First-principles data

We ran r2SCAN on monoclinic AlCu2La8 [C2/m] and found that its formation energy is -0.13 eV/atom.